* InP [F-43m], screw-oriented perfect dislocation, Burgers vector 1/2⟨110⟩, line along ⟨110⟩, lowest core structure found, dipole array with cores 20 Å apart: HSE06 on r2SCAN geometries (remark: this method missed its lab check) energy of the highest occupied state above the bulk valence band maximum, for a bulk band gap of 1.36 eV 0.38 eV, LUMO energy above the bulk valence-band edge, with a bulk bandgap of 1.36 eV 1.29 eV